Relaxed structures from a DFT study of an adlayer of atomic Cu on Al/Cu-terminated η2-CuAl(001) (axes b < c < a)

They can include metastable forms and reference structures, such as a clean host or a free molecule. Learned potentials proposed many of the starting structures, and made any amorphous part.

A slab (Al60Cu73), relaxed in rev-vdW-DF2 with the first 80 atoms held:
133
Lattice="11.861 0 0 -5.7262 10.3872 0 0 0 27.5" pbc="T T F"
Al 3.222 1.439 6
Cu 5.719 1.651 6.026
Al -0.295 3.516 6
Cu 2.202 3.728 6.026
Al 8.048 5.594 6
Cu -1.315 5.806 6.026
Al 4.531 7.671 6
Cu 7.028 7.883 6.026
Al 1.013 9.749 6
Cu 3.511 9.961 6.026
Al 8.217 1.863 6.053
Al 4.699 3.94 6.053
Al 1.182 6.018 6.053
Al -2.335 8.095 6.053
Al 6.008 10.173 6.053
Cu 1.074 1.818 7.314
Cu 9.417 3.895 7.314
Cu 5.9 5.973 7.314
Cu 2.382 8.05 7.314
Cu -1.135 10.128 7.314
Cu 10.333 1.429 7.399
Cu 6.815 3.507 7.399
Cu 3.298 5.584 7.399
Cu -0.219 7.662 7.399
Cu -3.737 9.739 7.399
Al 5.745 1.694 8.638
Al 2.228 3.772 8.638
Al -1.29 5.849 8.638
Al 7.054 7.926 8.638
Al 3.536 10.004 8.638
Al 2.954 0.985 8.86
Al -0.563 3.063 8.86
Al 7.78 5.14 8.86
Al 4.263 7.217 8.86
Al 0.745 9.295 8.86
Al 0.163 0.276 9.083
Al 8.507 2.353 9.083
Al 4.989 4.431 9.083
Al 1.472 6.508 9.083
Al -2.046 8.586 9.083
Cu 7.436 0.541 10.321
Cu 3.919 2.618 10.321
Cu 0.401 4.696 10.321
Cu -3.116 6.773 10.321
Cu 5.227 8.851 10.321
Cu 4.834 0.152 10.406
Cu 1.317 2.229 10.406
Cu -2.201 4.307 10.406
Cu 6.143 6.384 10.406
Cu 2.625 8.462 10.406
Al 9.552 0.107 11.668
Cu 0.189 0.319 11.694
Al 2.686 0.531 11.72
Al 6.035 2.185 11.668
Cu 8.532 2.397 11.694
Al -0.832 2.608 11.72
Al 2.517 4.262 11.668
Cu 5.015 4.474 11.694
Al 7.512 4.686 11.72
Al -1 6.34 11.668
Cu 1.497 6.551 11.694
Al 3.995 6.763 11.72
Al -4.518 8.417 11.668
Cu -2.02 8.629 11.694
Al 0.477 8.841 11.72
Cu 7.404 0.486 12.982
Cu 3.886 2.564 12.982
Cu 0.369 4.641 12.982
Cu -3.148 6.718 12.982
Cu 5.195 8.796 12.982
Cu 4.802 0.097 13.067
Cu 1.284 2.175 13.067
Cu -2.233 4.252 13.067
Cu 6.111 6.33 13.067
Cu 2.593 8.407 13.067
Al 0.214 0.362 14.305
Al 8.557 2.44 14.305
Al 5.04 4.517 14.305
Al 1.523 6.595 14.305
Al -1.995 8.672 14.305
Al 2.27 3.822 14.517
Al -1.263 5.898 14.502
Al 5.782 1.734 14.553
Al 7.041 7.947 14.557
Al 3.544 10.025 14.576
Al 2.98 1.023 14.735
Al -0.546 3.088 14.724
Al 7.794 5.162 14.763
Al 4.274 7.252 14.762
Al 0.771 9.347 14.771
Cu 10.23 1.297 16.007
Cu 0.636 5.059 16.022
Cu 3.222 5.449 16.014
Cu -2.935 7.126 16.001
Cu -0.263 7.504 15.962
Cu -3.844 9.6 15.969
Cu 7.654 0.911 16.111
Cu 4.152 2.991 16.073
Cu 6.732 3.367 16.055
Cu 5.426 9.203 16.066
Cu -0.512 3.184 17.239
Al -1.746 9.09 17.214
Al 0.525 0.878 17.271
Cu 3.034 1.081 17.257
Al 1.98 3.369 17.338
Cu 7.825 5.287 17.342
Al -1.471 5.542 17.328
Al 8.861 2.956 17.431
Cu 4.329 7.319 17.369
Cu 0.805 9.375 17.356
Al 5.509 1.314 17.47
Al 5.322 5.045 17.501
Al 1.808 7.079 17.502
Al 6.832 7.564 17.569
Al 3.314 9.567 17.557
Cu 10.198 1.171 18.638
Cu 3.071 5.292 18.62
Cu -0.372 7.462 18.63
Cu 7.614 0.835 18.713
Cu 4.17 3.108 18.705
Cu 6.757 3.402 18.69
Cu 0.569 5.133 18.709
Cu -2.832 7.222 18.67
Cu 5.592 9.38 18.657
Cu -3.752 9.56 18.683
Cu -2.589 4.784 19.321
Cu -0.837 9.861 19.273
Cu 0.643 1.072 19.715
Cu -0.706 3.204 19.741
Cu 3.153 1.14 19.796
Cu 1.842 3.273 19.777
Cu 5.668 1.662 20.007
Cu 8.691 2.554 20.012

A slab (Al60Cu73), relaxed in rev-vdW-DF2 with the first 80 atoms held:
133
Lattice="11.861 0 0 -5.7262 10.3872 0 0 0 27.5" pbc="T T F"
Al 3.222 1.439 6
Cu 5.719 1.651 6.026
Al -0.295 3.516 6
Cu 2.202 3.728 6.026
Al 8.048 5.594 6
Cu -1.315 5.806 6.026
Al 4.531 7.671 6
Cu 7.028 7.883 6.026
Al 1.013 9.749 6
Cu 3.511 9.961 6.026
Al 8.217 1.863 6.053
Al 4.699 3.94 6.053
Al 1.182 6.018 6.053
Al -2.335 8.095 6.053
Al 6.008 10.173 6.053
Cu 1.074 1.818 7.314
Cu 9.417 3.895 7.314
Cu 5.9 5.973 7.314
Cu 2.382 8.05 7.314
Cu -1.135 10.128 7.314
Cu 10.333 1.429 7.399
Cu 6.815 3.507 7.399
Cu 3.298 5.584 7.399
Cu -0.219 7.662 7.399
Cu -3.737 9.739 7.399
Al 5.745 1.694 8.638
Al 2.228 3.772 8.638
Al -1.29 5.849 8.638
Al 7.054 7.926 8.638
Al 3.536 10.004 8.638
Al 2.954 0.985 8.86
Al -0.563 3.063 8.86
Al 7.78 5.14 8.86
Al 4.263 7.217 8.86
Al 0.745 9.295 8.86
Al 0.163 0.276 9.083
Al 8.507 2.353 9.083
Al 4.989 4.431 9.083
Al 1.472 6.508 9.083
Al -2.046 8.586 9.083
Cu 7.436 0.541 10.321
Cu 3.919 2.618 10.321
Cu 0.401 4.696 10.321
Cu -3.116 6.773 10.321
Cu 5.227 8.851 10.321
Cu 4.834 0.152 10.406
Cu 1.317 2.229 10.406
Cu -2.201 4.307 10.406
Cu 6.143 6.384 10.406
Cu 2.625 8.462 10.406
Al 9.552 0.107 11.668
Cu 0.189 0.319 11.694
Al 2.686 0.531 11.72
Al 6.035 2.185 11.668
Cu 8.532 2.397 11.694
Al -0.832 2.608 11.72
Al 2.517 4.262 11.668
Cu 5.015 4.474 11.694
Al 7.512 4.686 11.72
Al -1 6.34 11.668
Cu 1.497 6.551 11.694
Al 3.995 6.763 11.72
Al -4.518 8.417 11.668
Cu -2.02 8.629 11.694
Al 0.477 8.841 11.72
Cu 7.404 0.486 12.982
Cu 3.886 2.564 12.982
Cu 0.369 4.641 12.982
Cu -3.148 6.718 12.982
Cu 5.195 8.796 12.982
Cu 4.802 0.097 13.067
Cu 1.284 2.175 13.067
Cu -2.233 4.252 13.067
Cu 6.111 6.33 13.067
Cu 2.593 8.407 13.067
Al 0.214 0.362 14.305
Al 8.557 2.44 14.305
Al 5.04 4.517 14.305
Al 1.523 6.595 14.305
Al -1.995 8.672 14.305
Al 2.253 3.802 14.54
Al -1.252 5.907 14.519
Al 7.084 7.985 14.516
Al 5.763 1.706 14.567
Al 3.528 10.013 14.58
Al -0.547 3.09 14.717
Al 7.802 5.171 14.732
Al 4.279 7.234 14.707
Al 2.973 1.02 14.769
Al 0.755 9.33 14.77
Cu 10.242 1.281 15.987
Cu 6.725 3.359 15.992
Cu 0.623 5.076 16.05
Cu 3.185 5.448 16
Cu -2.89 7.149 16.048
Cu -0.292 7.527 16.025
Cu 5.432 9.23 16.044
Cu -3.797 9.588 16.008
Cu 7.643 0.886 16.076
Cu 4.138 2.972 16.061
Cu -0.475 3.156 17.21
Cu 4.3 7.343 17.187
Al 8.86 2.966 17.281
Al 5.319 5.019 17.301
Cu 7.821 5.26 17.256
Al -1.539 5.435 17.339
Al 6.818 7.554 17.348
Al 0.494 0.814 17.355
Cu 3.063 1.066 17.351
Cu 0.8 9.404 17.386
Al 2.022 3.415 17.455
Al -1.707 9.154 17.523
Al 5.526 1.312 17.579
Al 1.812 7.111 17.562
Al 3.284 9.603 17.622
Cu 10.238 1.213 18.639
Cu -0.426 7.341 18.623
Cu 7.751 1.093 18.659
Cu 4.155 3.074 18.727
Cu 6.678 3.334 18.683
Cu 0.679 5.12 18.694
Cu 3.155 5.348 18.653
Cu -2.903 7.2 18.734
Cu 5.493 9.319 18.696
Cu -3.9 9.526 18.694
Cu 1.697 1.756 19.265
Cu 4.189 7.407 19.581
Cu -0.358 3.098 19.664
Cu 9.009 3.095 19.739
Cu 5.371 5.225 19.754
Cu -1.559 5.295 19.79
Cu 7.834 5.254 19.795
Cu 6.67 7.429 19.788

A slab (Al60Cu73), relaxed in rev-vdW-DF2 with the first 80 atoms held:
133
Lattice="11.861 0 0 -5.7262 10.3872 0 0 0 27.5" pbc="T T F"
Al 3.222 1.439 6
Cu 5.719 1.651 6.026
Al -0.295 3.516 6
Cu 2.202 3.728 6.026
Al 8.048 5.594 6
Cu -1.315 5.806 6.026
Al 4.531 7.671 6
Cu 7.028 7.883 6.026
Al 1.013 9.749 6
Cu 3.511 9.961 6.026
Al 8.217 1.863 6.053
Al 4.699 3.94 6.053
Al 1.182 6.018 6.053
Al -2.335 8.095 6.053
Al 6.008 10.173 6.053
Cu 1.074 1.818 7.314
Cu 9.417 3.895 7.314
Cu 5.9 5.973 7.314
Cu 2.382 8.05 7.314
Cu -1.135 10.128 7.314
Cu 10.333 1.429 7.399
Cu 6.815 3.507 7.399
Cu 3.298 5.584 7.399
Cu -0.219 7.662 7.399
Cu -3.737 9.739 7.399
Al 5.745 1.694 8.638
Al 2.228 3.772 8.638
Al -1.29 5.849 8.638
Al 7.054 7.926 8.638
Al 3.536 10.004 8.638
Al 2.954 0.985 8.86
Al -0.563 3.063 8.86
Al 7.78 5.14 8.86
Al 4.263 7.217 8.86
Al 0.745 9.295 8.86
Al 0.163 0.276 9.083
Al 8.507 2.353 9.083
Al 4.989 4.431 9.083
Al 1.472 6.508 9.083
Al -2.046 8.586 9.083
Cu 7.436 0.541 10.321
Cu 3.919 2.618 10.321
Cu 0.401 4.696 10.321
Cu -3.116 6.773 10.321
Cu 5.227 8.851 10.321
Cu 4.834 0.152 10.406
Cu 1.317 2.229 10.406
Cu -2.201 4.307 10.406
Cu 6.143 6.384 10.406
Cu 2.625 8.462 10.406
Al 9.552 0.107 11.668
Cu 0.189 0.319 11.694
Al 2.686 0.531 11.72
Al 6.035 2.185 11.668
Cu 8.532 2.397 11.694
Al -0.832 2.608 11.72
Al 2.517 4.262 11.668
Cu 5.015 4.474 11.694
Al 7.512 4.686 11.72
Al -1 6.34 11.668
Cu 1.497 6.551 11.694
Al 3.995 6.763 11.72
Al -4.518 8.417 11.668
Cu -2.02 8.629 11.694
Al 0.477 8.841 11.72
Cu 7.404 0.486 12.982
Cu 3.886 2.564 12.982
Cu 0.369 4.641 12.982
Cu -3.148 6.718 12.982
Cu 5.195 8.796 12.982
Cu 4.802 0.097 13.067
Cu 1.284 2.175 13.067
Cu -2.233 4.252 13.067
Cu 6.111 6.33 13.067
Cu 2.593 8.407 13.067
Al 0.214 0.362 14.305
Al 8.557 2.44 14.305
Al 5.04 4.517 14.305
Al 1.523 6.595 14.305
Al -1.995 8.672 14.305
Al 2.265 3.826 14.517
Al -1.257 5.91 14.52
Al 7.068 7.963 14.54
Al 5.757 1.691 14.58
Al 3.538 10.024 14.568
Al 2.961 1.008 14.708
Al -0.546 3.097 14.732
Al 7.797 5.168 14.717
Al 4.285 7.251 14.769
Al 0.772 9.321 14.77
Cu 10.248 1.278 15.991
Cu 4.155 2.982 16.045
Cu 6.731 3.357 15.986
Cu 0.623 5.075 16.048
Cu 3.197 5.458 16.008
Cu -2.889 7.151 16.049
Cu -0.3 7.533 16.024
Cu -3.799 9.574 15.999
Cu 7.639 0.889 16.076
Cu 5.433 9.214 16.061
Cu 3.048 1.078 17.188
Cu 7.822 5.263 17.209
Al 0.522 0.849 17.297
Al 8.874 2.959 17.278
Cu -0.476 3.157 17.255
Al 2.018 3.386 17.349
Al -1.529 5.432 17.34
Al 5.304 4.982 17.354
Cu 4.284 7.352 17.35
Cu 0.817 9.395 17.386
Al 1.809 7.08 17.522
Al 6.845 7.576 17.454
Al 5.518 1.279 17.625
Al -1.679 9.176 17.56
Al 3.31 9.628 17.581
Cu 6.676 3.321 18.637
Cu -0.397 7.328 18.622
Cu 7.772 1.086 18.658
Cu 10.253 1.228 18.681
Cu 4.205 3.081 18.695
Cu 0.677 5.093 18.734
Cu 3.195 5.341 18.694
Cu -2.874 7.224 18.693
Cu 5.516 9.279 18.726
Cu -3.87 9.502 18.652
Cu 5.549 6.495 19.265
Cu 3.162 1.016 19.58
Cu 0.68 1 19.75
Cu 8.919 3.157 19.734
Cu 7.714 5.341 19.661
Cu -0.484 3.17 19.792
Cu 1.983 3.201 19.789
Cu -1.642 5.349 19.79

A slab (Al60Cu75), relaxed in rev-vdW-DF2 with the first 80 atoms held:
135
Lattice="11.861 0 0 -5.7262 10.3872 0 0 0 27.5" pbc="T T F"
Al 3.222 1.439 6
Cu 5.719 1.651 6.026
Al -0.295 3.516 6
Cu 2.202 3.728 6.026
Al 8.048 5.594 6
Cu -1.315 5.806 6.026
Al 4.531 7.671 6
Cu 7.028 7.883 6.026
Al 1.013 9.749 6
Cu 3.511 9.961 6.026
Al 8.217 1.863 6.053
Al 4.699 3.94 6.053
Al 1.182 6.018 6.053
Al -2.335 8.095 6.053
Al 6.008 10.173 6.053
Cu 1.074 1.818 7.314
Cu 9.417 3.895 7.314
Cu 5.9 5.973 7.314
Cu 2.382 8.05 7.314
Cu -1.135 10.128 7.314
Cu 10.333 1.429 7.399
Cu 6.815 3.507 7.399
Cu 3.298 5.584 7.399
Cu -0.219 7.662 7.399
Cu -3.737 9.739 7.399
Al 5.745 1.694 8.638
Al 2.228 3.772 8.638
Al -1.29 5.849 8.638
Al 7.054 7.926 8.638
Al 3.536 10.004 8.638
Al 2.954 0.985 8.86
Al -0.563 3.063 8.86
Al 7.78 5.14 8.86
Al 4.263 7.217 8.86
Al 0.745 9.295 8.86
Al 0.163 0.276 9.083
Al 8.507 2.353 9.083
Al 4.989 4.431 9.083
Al 1.472 6.508 9.083
Al -2.046 8.586 9.083
Cu 7.436 0.541 10.321
Cu 3.919 2.618 10.321
Cu 0.401 4.696 10.321
Cu -3.116 6.773 10.321
Cu 5.227 8.851 10.321
Cu 4.834 0.152 10.406
Cu 1.317 2.229 10.406
Cu -2.201 4.307 10.406
Cu 6.143 6.384 10.406
Cu 2.625 8.462 10.406
Al 9.552 0.107 11.668
Cu 0.189 0.319 11.694
Al 2.686 0.531 11.72
Al 6.035 2.185 11.668
Cu 8.532 2.397 11.694
Al -0.832 2.608 11.72
Al 2.517 4.262 11.668
Cu 5.015 4.474 11.694
Al 7.512 4.686 11.72
Al -1 6.34 11.668
Cu 1.497 6.551 11.694
Al 3.995 6.763 11.72
Al -4.518 8.417 11.668
Cu -2.02 8.629 11.694
Al 0.477 8.841 11.72
Cu 7.404 0.486 12.982
Cu 3.886 2.564 12.982
Cu 0.369 4.641 12.982
Cu -3.148 6.718 12.982
Cu 5.195 8.796 12.982
Cu 4.802 0.097 13.067
Cu 1.284 2.175 13.067
Cu -2.233 4.252 13.067
Cu 6.111 6.33 13.067
Cu 2.593 8.407 13.067
Al 0.214 0.362 14.305
Al 8.557 2.44 14.305
Al 5.04 4.517 14.305
Al 1.523 6.595 14.305
Al -1.995 8.672 14.305
Al 5.779 1.717 14.542
Al 2.259 3.82 14.522
Al -1.264 5.902 14.525
Al 7.053 7.947 14.568
Al 3.551 10.03 14.575
Al 2.976 1.016 14.73
Al -0.547 3.094 14.728
Al 7.799 5.167 14.729
Al 4.284 7.274 14.797
Al 0.782 9.344 14.804
Cu 10.25 1.291 16.002
Cu 6.745 3.34 16.01
Cu 0.622 5.072 16.048
Cu 3.173 5.481 15.995
Cu -0.247 7.501 16.003
Cu -3.843 9.604 15.991
Cu 7.661 0.895 16.109
Cu 4.141 2.973 16.054
Cu -2.904 7.146 16.064
Cu 5.438 9.222 16.096
Cu 3.034 1.103 17.248
Cu -0.496 3.187 17.246
Al 5.287 4.982 17.195
Cu 7.81 5.29 17.24
Al -1.689 9.155 17.172
Al 0.527 0.889 17.312
Al 8.872 2.983 17.316
Al 2.001 3.388 17.372
Al -1.53 5.469 17.387
Cu 4.351 7.362 17.422
Al 5.526 1.298 17.478
Al 1.861 7.129 17.527
Cu 0.834 9.412 17.466
Al 6.896 7.63 17.597
Al 3.337 9.649 17.635
Cu -0.333 7.426 18.643
Cu 7.745 1.111 18.718
Cu 10.245 1.274 18.695
Cu 4.201 3.123 18.686
Cu 6.688 3.464 18.7
Cu 0.697 5.156 18.687
Cu 3.21 5.368 18.665
Cu 5.592 9.389 18.73
Cu -3.719 9.614 18.699
Cu -2.764 7.346 18.751
Cu 5.628 6.15 19.212
Cu -1.017 9.727 19.366
Cu 7.899 5.42 19.699
Cu 0.702 1.084 19.761
Cu 3.168 1.171 19.81
Cu -0.467 3.229 19.774
Cu 8.946 3.192 19.78
Cu 1.984 3.331 19.835
Cu -1.525 5.435 19.847
Cu 5.636 1.557 19.941

A slab (Al60Cu75), relaxed in rev-vdW-DF2 with the first 80 atoms held:
135
Lattice="11.861 0 0 -5.7262 10.3872 0 0 0 27.5" pbc="T T F"
Al 3.222 1.439 6
Cu 5.719 1.651 6.026
Al -0.295 3.516 6
Cu 2.202 3.728 6.026
Al 8.048 5.594 6
Cu -1.315 5.806 6.026
Al 4.531 7.671 6
Cu 7.028 7.883 6.026
Al 1.013 9.749 6
Cu 3.511 9.961 6.026
Al 8.217 1.863 6.053
Al 4.699 3.94 6.053
Al 1.182 6.018 6.053
Al -2.335 8.095 6.053
Al 6.008 10.173 6.053
Cu 1.074 1.818 7.314
Cu 9.417 3.895 7.314
Cu 5.9 5.973 7.314
Cu 2.382 8.05 7.314
Cu -1.135 10.128 7.314
Cu 10.333 1.429 7.399
Cu 6.815 3.507 7.399
Cu 3.298 5.584 7.399
Cu -0.219 7.662 7.399
Cu -3.737 9.739 7.399
Al 5.745 1.694 8.638
Al 2.228 3.772 8.638
Al -1.29 5.849 8.638
Al 7.054 7.926 8.638
Al 3.536 10.004 8.638
Al 2.954 0.985 8.86
Al -0.563 3.063 8.86
Al 7.78 5.14 8.86
Al 4.263 7.217 8.86
Al 0.745 9.295 8.86
Al 0.163 0.276 9.083
Al 8.507 2.353 9.083
Al 4.989 4.431 9.083
Al 1.472 6.508 9.083
Al -2.046 8.586 9.083
Cu 7.436 0.541 10.321
Cu 3.919 2.618 10.321
Cu 0.401 4.696 10.321
Cu -3.116 6.773 10.321
Cu 5.227 8.851 10.321
Cu 4.834 0.152 10.406
Cu 1.317 2.229 10.406
Cu -2.201 4.307 10.406
Cu 6.143 6.384 10.406
Cu 2.625 8.462 10.406
Al 9.552 0.107 11.668
Cu 0.189 0.319 11.694
Al 2.686 0.531 11.72
Al 6.035 2.185 11.668
Cu 8.532 2.397 11.694
Al -0.832 2.608 11.72
Al 2.517 4.262 11.668
Cu 5.015 4.474 11.694
Al 7.512 4.686 11.72
Al -1 6.34 11.668
Cu 1.497 6.551 11.694
Al 3.995 6.763 11.72
Al -4.518 8.417 11.668
Cu -2.02 8.629 11.694
Al 0.477 8.841 11.72
Cu 7.404 0.486 12.982
Cu 3.886 2.564 12.982
Cu 0.369 4.641 12.982
Cu -3.148 6.718 12.982
Cu 5.195 8.796 12.982
Cu 4.802 0.097 13.067
Cu 1.284 2.175 13.067
Cu -2.233 4.252 13.067
Cu 6.111 6.33 13.067
Cu 2.593 8.407 13.067
Al 0.214 0.362 14.305
Al 8.557 2.44 14.305
Al 5.04 4.517 14.305
Al 1.523 6.595 14.305
Al -1.995 8.672 14.305
Al 5.782 1.724 14.545
Al 2.257 3.824 14.52
Al -1.264 5.879 14.537
Al 7.058 7.955 14.541
Al 3.544 10.034 14.568
Al 2.986 1.028 14.738
Al -0.549 3.088 14.731
Al 7.791 5.154 14.717
Al 4.287 7.268 14.799
Al 0.77 9.337 14.77
Cu 10.224 1.301 16.017
Cu 6.746 3.341 16.032
Cu 3.189 5.474 16.003
Cu -2.889 7.119 16.026
Cu -0.26 7.498 15.992
Cu -3.841 9.618 15.96
Cu 7.661 0.907 16.112
Cu 4.134 2.974 16.058
Cu 0.611 5.069 16.054
Cu 5.415 9.223 16.068
Cu -0.512 3.179 17.25
Cu 7.824 5.282 17.202
Al -1.77 9.087 17.214
Al 0.517 0.87 17.29
Cu 3.039 1.081 17.281
Al 1.988 3.37 17.349
Al 5.255 4.95 17.316
Cu 0.803 9.399 17.347
Al 6.946 7.747 17.445
Al 5.517 1.34 17.462
Al 8.843 2.946 17.474
Al -1.529 5.489 17.489
Al 1.874 7.135 17.5
Cu 4.427 7.306 17.474
Al 3.338 9.568 17.584
Cu 0.683 5.186 18.641
Cu 3.159 5.341 18.643
Cu -0.341 7.549 18.598
Cu 7.606 0.83 18.705
Cu 10.189 1.191 18.666
Cu 4.14 3.099 18.723
Cu 6.685 3.474 18.725
Cu 5.605 9.377 18.723
Cu -2.887 7.244 18.817
Cu -3.729 9.639 18.761
Cu 6.453 6.08 19.118
Cu -0.908 9.932 19.251
Cu 8.68 4.816 19.471
Cu 0.593 1.195 19.714
Cu -0.89 3.402 19.699
Cu 1.805 3.346 19.802
Cu 3.11 1.211 19.876
Cu 5.676 1.675 20.022
Cu 8.613 2.501 20.067
Cu -1.144 5.86 20.105

A slab (Al60Cu75), relaxed in rev-vdW-DF2 with the first 80 atoms held:
135
Lattice="11.861 0 0 -5.7262 10.3872 0 0 0 27.5" pbc="T T F"
Al 3.222 1.439 6
Cu 5.719 1.651 6.026
Al -0.295 3.516 6
Cu 2.202 3.728 6.026
Al 8.048 5.594 6
Cu -1.315 5.806 6.026
Al 4.531 7.671 6
Cu 7.028 7.883 6.026
Al 1.013 9.749 6
Cu 3.511 9.961 6.026
Al 8.217 1.863 6.053
Al 4.699 3.94 6.053
Al 1.182 6.018 6.053
Al -2.335 8.095 6.053
Al 6.008 10.173 6.053
Cu 1.074 1.818 7.314
Cu 9.417 3.895 7.314
Cu 5.9 5.973 7.314
Cu 2.382 8.05 7.314
Cu -1.135 10.128 7.314
Cu 10.333 1.429 7.399
Cu 6.815 3.507 7.399
Cu 3.298 5.584 7.399
Cu -0.219 7.662 7.399
Cu -3.737 9.739 7.399
Al 5.745 1.694 8.638
Al 2.228 3.772 8.638
Al -1.29 5.849 8.638
Al 7.054 7.926 8.638
Al 3.536 10.004 8.638
Al 2.954 0.985 8.86
Al -0.563 3.063 8.86
Al 7.78 5.14 8.86
Al 4.263 7.217 8.86
Al 0.745 9.295 8.86
Al 0.163 0.276 9.083
Al 8.507 2.353 9.083
Al 4.989 4.431 9.083
Al 1.472 6.508 9.083
Al -2.046 8.586 9.083
Cu 7.436 0.541 10.321
Cu 3.919 2.618 10.321
Cu 0.401 4.696 10.321
Cu -3.116 6.773 10.321
Cu 5.227 8.851 10.321
Cu 4.834 0.152 10.406
Cu 1.317 2.229 10.406
Cu -2.201 4.307 10.406
Cu 6.143 6.384 10.406
Cu 2.625 8.462 10.406
Al 9.552 0.107 11.668
Cu 0.189 0.319 11.694
Al 2.686 0.531 11.72
Al 6.035 2.185 11.668
Cu 8.532 2.397 11.694
Al -0.832 2.608 11.72
Al 2.517 4.262 11.668
Cu 5.015 4.474 11.694
Al 7.512 4.686 11.72
Al -1 6.34 11.668
Cu 1.497 6.551 11.694
Al 3.995 6.763 11.72
Al -4.518 8.417 11.668
Cu -2.02 8.629 11.694
Al 0.477 8.841 11.72
Cu 7.404 0.486 12.982
Cu 3.886 2.564 12.982
Cu 0.369 4.641 12.982
Cu -3.148 6.718 12.982
Cu 5.195 8.796 12.982
Cu 4.802 0.097 13.067
Cu 1.284 2.175 13.067
Cu -2.233 4.252 13.067
Cu 6.111 6.33 13.067
Cu 2.593 8.407 13.067
Al 0.214 0.362 14.305
Al 8.557 2.44 14.305
Al 5.04 4.517 14.305
Al 1.523 6.595 14.305
Al -1.995 8.672 14.305
Al 5.772 1.726 14.545
Al 2.27 3.826 14.523
Al -1.264 5.906 14.515
Al 7.042 7.942 14.576
Al 3.553 10.018 14.573
Al 2.978 1.021 14.736
Al -0.545 3.092 14.728
Al 7.798 5.157 14.703
Al 4.274 7.263 14.78
Al 0.771 9.34 14.79
Cu 10.245 1.284 15.992
Cu 6.716 3.365 16.01
Cu 0.623 5.072 16.042
Cu 3.203 5.466 16.023
Cu -2.915 7.154 16.041
Cu -0.254 7.499 15.997
Cu -3.846 9.602 15.986
Cu 7.654 0.89 16.093
Cu 4.153 3.001 16.086
Cu 5.434 9.208 16.091
Cu -0.515 3.185 17.248
Cu 7.84 5.275 17.188
Al -1.713 9.129 17.21
Al 0.521 0.896 17.291
Cu 3.027 1.091 17.254
Al 8.871 2.96 17.287
Al 1.96 3.37 17.343
Al -1.528 5.476 17.349
Al 5.343 5.097 17.363
Cu 4.326 7.355 17.408
Cu 0.831 9.384 17.427
Al 5.517 1.255 17.462
Al 1.828 7.103 17.532
Al 6.824 7.548 17.644
Al 3.323 9.633 17.611
Cu 4.125 3.039 18.645
Cu 6.722 3.336 18.585
Cu 3.124 5.313 18.638
Cu 7.718 1.036 18.728
Cu 10.214 1.276 18.687
Cu 0.63 5.134 18.711
Cu -2.825 7.293 18.714
Cu -0.38 7.417 18.654
Cu 5.58 9.425 18.677
Cu -3.761 9.572 18.673
Cu -0.875 9.791 19.336
Cu 7.696 5.401 19.619
Cu 0.679 1.063 19.745
Cu 3.152 1.094 19.828
Cu -0.516 3.208 19.795
Cu 8.888 3.183 19.767
Cu 1.942 3.281 19.822
Cu 5.266 4.824 19.85
Cu -1.666 5.382 19.792
Cu 5.626 1.629 19.978
